{"compound": "In5As3S3", "space_group": "Pm", "system": "zinc on the indium site (Zn_In) (next to 4 As), 1 out of 15", "method": "DFT-PBEsol", "remark": "doubtful", "total spin magnetic moment of the cell [Bohr magnetons]": 0.338, "largest single-site spin moment (m_max) [Bohr magnetons]": 0.067}
{"compound": "rhombohedral LN", "space_group": "R3c", "system": "rhodium on the niobium site (Rh_Nb), 1 out of 8", "method": "DFT-PBEsol", "total spin magnetic moment of the cell [Bohr magnetons]": 2, "largest single-site spin moment (m_max) [Bohr magnetons]": 0.860}